RPBE ΔSCF on r2SCAN+rVV10 geometries gives a surface Rh atom (bonded to 9 Rh, and to C and Co of the adsorbate; 0.2 Å above the adsorbate-free surface's top heavy atom; one of 2 alike) beside reacted Co(CO)3(NO) (split into C2CoNO3 (on Rh) and CO (on Rh)) on bare (111)-oriented rhodium surface (surface coverage 1.01 nm⁻²) (remark: its lab check passed, but had no case like this; other products may be lower) a BE(Rh 3d5/2) relative to the Fermi edge with single-line experimental calibration of 307.36 eV and a rhodium 3d5/2 core-electron binding energy shift (ΔCEBE) from the same level in the substrate of 0.14 eV. r²SCAN predicts that C on O's site next to interstitial H in HfZrO4 (space group Pc) (polar orthorhombic phase, Hf and Zr in alternate (001) planes, charge -3, at a 4-fold site of O, C1 symmetry, local vibrational mode: the highest of 4) (remark: the structure may be metastable in r2SCAN) has a mode kinetic energy fraction on the defect H of 0.98. r²SCAN gives cation–anion codoped Pca2₁ ZrO₂ (Y on 3.12% of cation sites, F on 1.56% of anion sites) (σ = 0, Zr₃₁YO₆₃F SQS (one configuration), monodomain, direction 1 = longest axis, direction 3 = +P defined from the fluorite structure) (remark: not checked against measurements) a piezoelectric coefficient e33 of -1.43 C/m², a piezoelectric coefficient e31 of -1.88 C/m², a piezoelectric coefficient e32 of -1.85 C/m², a piezoelectric coefficient e15 of -0.30 C/m² and a piezoelectric coefficient e24 of 0.72 C/m². rev-vdW-DF2 gives the reaction Ni(tmeda)Cl2* → Ni(CH3N(CH2)CH2CH2N(CH3)CH3)Cl2* + H* on Al/Ni-terminated NiAl(110) precovered with 12.2 Al per nm² (1.64 nm² cell, tmeda: tetramethylethylenediamine) (remark: this method missed its lab check on clean surfaces' barriers; only an estimate, as no saddle converged) an apparent activation energy relative to the gas-phase reactant of -1.23 eV. r²SCAN gives A15 Mo3Sn (space group Pm-3n) (remark: not checked against measurements) a ρ₀λ figure of merit in the constant-mean-free-path approximation of 9.84 ×10⁻¹⁶ Ω m². optB88-vdW//rev-vdW-DF2 predicts that Al(CH₃)₃_ad → Al(CH₃)₂_ad + CH₃_ad on CuAl₂(001) (θ phase, Al-terminated, 2.2 preadsorbed acac/nm²) (1.83 nm² cell, acac: acetylacetonate) (remark: this method puts whole depositions too far uphill; the surface itself rearranges; the layer rearranges into a higher form than its reference, and a lower one may exist; the layer has a lower arrangement that the search missed) has a ΔEr (each adsorbed species calculated separately) of -0.69 eV. ωB97M-V//r2SCAN+rVV10 gives the reaction Ru(chd)(CO)3 → Ru(chd)(CO)2* + CO (neutral ligand's displacement; chd = 1,3-cyclohexadiene) on α-cristobalite SiO2(101) with 4.9 single silanols per nm² (1.63 nm² cell) (remark: not checked against measurements) an energy barrier measured from the adsorbed state of 1.42 eV, a ΔETS with reactants at infinite separation as reference of 0.76 eV, a reverse activation energy from the adsorbed products of 0.32 eV and an overall activation energy, largest rise from any state to a later one, with desorption included of 1.42 eV. HSE06 on r2SCAN geometries predicts that an O atom (neighbours Zn at 1.93 Å (which has 3 O), Zn at 2.02 Å (4 O), In at 2.17 Å (6 O), In at 2.31 Å (6 O); 2.81 Å from the defect) at an O vacancy (charge +1; the missing O was bonded to 4 Zn; nearest metals Zn at 1.9 Å, Zn at 1.9 Å, Zn at 2.0 Å, Zn at 2.4 Å and Zn at 3.4 Å) in amorphous In-Zn-O with In:Zn = 1:2 (remark: not checked against measurements; a learned potential made the glass; it may ionize in a larger cell; this form is never the stable one in HSE06) has an isotropic hyperfine interaction constant of the ¹⁷O nucleus of -45.3 MHz, a smallest-magnitude ¹⁷O A-tensor principal component of -38.3 MHz, a ¹⁷O hyperfine tensor eigenvalue of second-largest magnitude of -38.4 MHz and an oxygen-17 principal hyperfine parameter A of largest magnitude of -59.4 MHz. RPBE on rescaled rev-vdW-DF2 geometries predicts that P in place of one Si atom 1.9 Å below the Si-terminated NbSi2(10-12) surface (remark: the same calculation in rev-vdW-DF2 missed its lab check on pure metals) has a substitutional incorporation energy (P source: gaseous PH₃ minus 3/2 H₂, Si sink: crystalline Si) of -0.20 eV and an energy of segregation from the corresponding site 4.1 Å deep to this site (negative if favorable) of -0.19 eV. r2SCAN+rVV10 predicts that monoclinic (P21/c) ZrO2 with Si on 12.5% of the cation sites (stress-free, one quasi-random Zr28Si4O64 cell) (remark: not checked against measurements; the monoclinic phase is strongly distorted; a more distorted form of the stress-free monoclinic phase is lower) has an average high-frequency dielectric constant ε∞ of 4.71. r2SCAN-D4//ωB97X-D3(BJ) predicts that the entrance-channel complex of the gas-phase TiCl₄ + CH₃ → TiCl₃ + CH₃Cl abstraction (calculated as a doublet) (remark: not checked against measurements) has a ΔH_298 with respect to the isolated reactants of -3.5 kJ mol⁻¹. HSE06 gives a (Si2Ga)≡N• dangling bond near the Si₃N₄/polar Al₀.₂₅Ga₀.₇₅N interfaces (1.1 Å into the amorphous Si3N4 from interface 1, the metal face, (0001), of Al0.25Ga0.75N against Si3N4, total charge 0, reaction: N• + H2 → N-H + H) (remark: one path at one site in one model; the released atom ends up bonded, not free; not checked against measurements) an initial-state energy, EIS, with the lone neutral dangling bond and H₂ in the gas phase as the energy zero of 1.85 eV, a TS energy referenced to the separated reactants, neutral dangling bond and gas-phase H₂ of 2.03 eV, an energy change from the isolated neutral dangling bond and gaseous H₂ to the final state of -0.01 eV and a ΔE(∞), reactants and products each at infinite separation of 0.34 eV. r2SCAN+rVV10 gives wurtzite ZnO with Mg on 25% of the cation sites, with the dopants filling whole columns along c (stress-free, Zn36Mg12O48 cell) (remark: not checked against measurements) a kt² of 11.2 %. HSE06 gives interstitial H in amorphous Ga2O3 (mean over 15 sites with 1 Ga around the site) (remark: a learned potential made the glass; not checked against measurements; in r2SCAN it would probably ionise first at some sites) a minimum single-hop migration barrier of H among metal sites, q = -1 of 0.76 eV. TASK on r2SCAN geometries gives 3C-SiC (space group F-43m) doped with 1.8×10²¹ cm⁻³ Te occupying 3.7% of the Si sites (regular array of uncharged dopant atoms, r2SCAN-optimized cell of the undoped host, site point group -43m, spin-orbit effects omitted) (remark: not checked against measurements; another form is close in energy, and other methods may prefer it; the Fermi level is uncertain) an electron Fermi energy referenced to the conduction band edge of 1.101 eV. r²SCAN predicts that an O atom (bonded to 1 In and 2 Ga; 2.93 Å from the defect) at interstitial H (charge -1; as H on metal; nearest metals Zn at 1.6 Å, In at 2.1 Å, Ga at 2.3 Å, Ga at 2.9 Å and Ga at 3.0 Å) in amorphous InGaZnO4 (cooled at 270 K/ps) (remark: not checked against measurements; a learned potential made the glass; usually not the lowest form at this charge; without the cell's charged background, about 0.2 eV higher per unit of positive charge; with the core hole its sign may differ) has an O 1s binding energy shift without final-state effects, relative to the O average in the defect-free film of 0.14 eV and an O 1s binding energy shift without final-state effects, relative to the same atom in the absence of the defect of -0.15 eV. r2SCAN on r2SCAN+rVV10 geometries gives an S atom (in OS; bonded to O, and to Si of the surface) of reacted SOCl2 (split into OS (on Si) and 2 × Cl (on Si)) on clean Si(100)-p(2×2) with buckled dimers (surface coverage 0.85 nm⁻²) (remark: other products may be lower; less sure, as electrons probably drifted into a level that the hole pulls down) a Bader atomic charge q(S) in the core-hole final state, hole charge counted of 0.03 e and an extra electrons in the adsorbate's Bader volumes with the core hole relative to the ground state (overestimate of charge transfer) of 0.54. r2SCAN-D4/SMD//B3LYP-D4 gives the aqueous-phase reaction of F⁻/NH₄⁺ with the low-k OSG model cluster Si(CH₃)₃–OSiH₃ that breaks the Si–O bond (with 3 extra water molecules treated explicitly, 1 mol L⁻¹ preassembled etchant, via an associative pathway) (remark: this method missed its lab check) a Gibbs free energy of the reactant complex relative to the separated reactants at 25 °C of 30.2 kJ mol⁻¹, a Gibbs free energy change at 25 °C from the separated reactants to transition state 1 (Si-F bond-forming step) of 84.0 kJ mol⁻¹, a Gibbs free energy change for forming the intermediate adduct from the separated reactants at 25 °C of 76.6 kJ mol⁻¹, a relative free energy of TS2 at 25 °C (Si-O cleavage, separated reactants taken as zero) of 75.7 kJ mol⁻¹ and a product-complex free energy at 25 °C, referenced to the free reactants of 40.3 kJ mol⁻¹. PBE0-D3(BJ)//ωB97X-D3(BJ) gives the gas-phase dissociative electron attachment e⁻ + AsOBr → AsBr⁻ + O (remark: not checked against measurements) a thermodynamic threshold (T = 0 K) of 3.60 eV. BEEF-vdW on rescaled rev-vdW-DF2 geometries predicts that one carbon atom incorporated on the tantalum sublattice of TaSi₂ at 0.8 Å below the silicon-terminated (101̄2) face (C does not stay on-site when relaxed) (remark: the same calculation in rev-vdW-DF2 missed its lab check on pure metals; metastable, as a structure with a displaced host atom lies over 1 eV lower) has a substitution energy of C for Ta (C referenced to gas-phase CH₄ minus 2 H₂, Ta to solid Ta) of 5.08 eV. rev-vdW-DF2 predicts that Al(acac) adsorbed on Ni(111) (acac: acetylacetonate) (remark: this method missed its lab check) has a formation energy (reference phases: Al(s), CH₄(g), H₂O(g), H₂(g)) of 2.14 eV. r2SCAN+rVV10 predicts that a single Ru adatom on suspended graphene containing a triple vacancy (remark: not checked against measurements; leaving the opening costs more) has an energy barrier for passing through the monolayer from the landing site of 0.24 eV. r²SCAN gives Y-substituted polar orthorhombic ZrO₂ with Y on 6.25% of cation sites and 1.56% of the O sites vacant to compensate it (film orientation (001), biaxial strain 0%, one Zr₃₀Y₂O₆₃ SQS, switching path: uniform, via Pbcm, oxygen through the cation planes) (remark: the same calculation in r2SCAN+rVV10 missed its lab check; real films switch at far lower fields) an ideal coercive field from the steepest point of the switching energy profile, forward of 15.9 MV/cm and an intrinsic coercive field from max. dE/dP along the path, backward switching of 15.4 MV/cm. ωB97M-V//ωB97X-D3(BJ) gives the gas-phase dissociation MoF5(NCO) → MoF4(NCO) + F (remark: not checked against measurements) a BDE at 0 K of 3.37 eV. ωB97M-V/SMD//B3LYP-D4 with no outer waters predicts that the water-solvated [MoO₂(C₃H₃O₄)(OH)(H₂O)] complex (distorted octahedral, singlet, ligand bound by 2 carboxyl O, protonated at carboxyl O; ligand, in any protonation state: malonate) has an IAO net charge q(Mo) of 1.88 e, an intrinsic atomic orbital charge on the malonate ligand of -0.47 e, a net charge of the coordinated OH group in the intrinsic atomic orbital basis of -0.35 e, an avg. O(oxo) IAO charge of -0.57 e, an OH2 ligand group charge from intrinsic atomic orbital analysis of 0.08 e and a most positive IAO partial charge among the hydrogen atoms of 0.439 e. r²SCAN gives 1L α-In₂Se₃ (in a form with sixfold metals and the middle anion moved along a lattice vector, on its own relaxed lattice) (remark: not checked against measurements) a total-energy difference E − E(polar) of 29.11 meV per 5-atom cell. r²SCAN predicts that Al₀.₇₅Sc₀.₂₅N with 8.33% cation-site Y doping in the layered-hexagonal (h-BN-type) phase, layers held planar (epitaxially strained to the (0001) plane of the wurtzite phase at -2% biaxial strain, single Al₃₂Sc₁₂Y₄N₄₈ SQS) (remark: not checked against measurements) has a lattice parameter a of 3.221 Å and a c-axis lattice parameter of 4.729 Å. rev-vdW-DF2 gives HfBr4 (space group C2/c) (remark: has imaginary modes) a ΔE(P2/c − this structure) of 0.000 eV atom⁻¹. LAK gives hexagonal PtSrAs (space group P6₃/mmc, hexagonal) (r2SCAN-relaxed structure) a specific Sharvin conductance, (0001) plane of 0.150 ×10¹⁵ S/m², a specific Sharvin conductance, (101̄0) plane of 0.594 ×10¹⁵ S/m², a specific Sharvin conductance, (112̄0) plane of 0.615 ×10¹⁵ S/m² and a specific Sharvin conductance, (101̄1) plane of 0.554 ×10¹⁵ S/m². rev-vdW-DF2 gives splitting of Ru(PF₂)₂(PF₃)₂* into co-products Ru(PF₂)₂(PF₃)* and PF₃* on the (0001) face of ruthenium (remark: this method puts whole depositions too far uphill; a ligand is bound by another atom than usual) a ΔEr (each adsorbed species calculated separately) of -0.35 eV. rev-vdW-DF2 predicts that the reaction SiH3CH3* → CH3* + SiH3* on Sc/Si-terminated ScSi(010) (axes c < a < b) has a length of the breaking C-Si bond in the transition state of 2.75 Å, a ν_imag of the transition state (magnitude, slab frozen) of 114 1/cm, a net atomic Bader charges summed over the adsorbate in the transition state of -1.17 e and a ΔZPE‡ (forward) of -0.08 eV. PBE0-D3(BJ)/SMD//B3LYP-D4 with no outer waters predicts that the aqueous conversion of [Cu(CH2N5)2(H2O)3] (square pyramidal, doublet, ligand bound by 2 ring N) to [Cu(CH2N5)2(H2O)4] (octahedral, doublet, ligand bound by 2 ring N) (balanced by liquid water; ligand, in any protonation state: 5-aminotetrazolate) (remark: not checked against measurements) has a standard Gibbs free energy change at 25 °C of 9.0 kJ mol⁻¹.